[DFT (PBEsol)] MgRbAs3O6 in R3, rhombohedral: static dielectric constant = 7.1